Calculated properties

compound  symmetry  case  functional  remark  result
amorphous InGaZnO4  -  In atom (neighbours O at 2.10, 2.12, 2.15, 2.23, 2.30 and 2.32 Å; nearest metal In at 2.96 Å; 5.15 Å from the defect) at an O vacancy (charge +1; the missing O was bonded to 1 In, 1 Ga and 2 Zn; nearest metals Ga at 1.9 Å, Zn at 2.2 Å, Zn at 2.3 Å, In at 2.4 Å and Zn at 3.3 Å)  HSE06 on r²SCAN geometries  not checked against measurements; a learned potential made the glass; it may ionize in a larger cell; this method's Ga and In couplings were 30 to 70% too small in two measured radicals; the isotropic part lacks core polarization; this form is never the stable one in HSE06  isotropic hyperfine parameter a for In-115 110 MHz; ¹¹⁵In A-tensor principal value (smallest by absolute value) 108 MHz; principal value of A(¹¹⁵In) with the second-largest magnitude 108 MHz; ¹¹⁵In hyperfine interaction along the principal axis of strongest coupling 115 MHz
alpha-quartz SiO2  P3221  Al on Si's site next to interstitial Cu, charge -1, spin 1/2, about C2 symmetry, nucleus: Cu with 2 O at 2.07 Å and 1 Si at 2.30 Å, part of the defect and with the most spin  HSE06  not checked against measurements; this charge is never the stable one  copper-63 quadrupolar coupling constant -32.5 MHz; quadrupole asymmetry parameter 0.44
gas-phase electron-impact dissociative ionization RhOCl + e⁻ → Cl⁺ + RhO + 2e⁻  -  -  ωB97M-V//ωB97X-D3(BJ)  not checked against measurements  thermochemical threshold at 0 K 16.20 eV
Ru(0001) slab with an ordered (2×2) overlayer of O adatoms in threefold hcp positions (¼ monolayer)  -  C atom (bonded to H, 2 C and Zr; one of 5 alike) of intact adsorbed ZrCp(NMe2)3, θ = 0.99 nm⁻²  RPBE ΔSCF on r²SCAN+rVV10 geometries  not checked against measurements  core-level C 1s binding-energy shift (relative to C bonded to H, 2 C and Zr in gaseous ZrCp(NMe2)3, after adding the adsorbate-free surface's work function) -0.11 eV
GaAs(100)-(2×2), ending in As-S pairs  -  band of the As-S stretch of S bonded to As and two Ga (mixed with the symmetric Ga-S stretch of S bonded to As and two Ga; one mode per cell), cell area 1.3 nm²  r²SCAN+rVV10  -  harm. freq. 301 1/cm
diamond cubic Si  Fd-3m  Y on Si's site  DD-RSH-CAM  -  d_min(Y–Si), q = +1 2.70 Å; Y off-site displacement, q = +1 1.06 Å; d_min(Y–Si), q = 0 2.70 Å; Y off-site displacement, q = 0 1.05 Å; d_min(Y–Si), q = -1 2.72 Å; Y off-site displacement, q = -1 1.04 Å
MgO in the rock-salt structure with Be occupying 1 of the 16 Mg sites in the cell  -  -2% biaxial strain in the (001) film plane, Cm symmetry, axes of the pseudocubic cell with a ≤ b  LDA  not checked against measurements  cell parameter a 4.064 Å; b-axis lattice constant 4.064 Å; unit cell parameter c 4.199 Å; volume per f.u. 17.33 Å3; largest absolute difference between a cell angle and 90° 0.2 degrees
hydroxylated α-Al2O3(0001), with 5.1 terminal OH and 5.1 bridging OH per nm²  -  reaction O-H* + HfCl4 → O-HfCl3* + HCl (first ligand exchange), 1.37 nm² supercell  RPBE//r²SCAN+rVV10  r2SCAN+rVV10 missed its lab check on barriers; a higher saddle may lie on the way  ETS relative to the separated reactants 2.09 eV; reverse activation energy relative to the adsorbed products 0.08 eV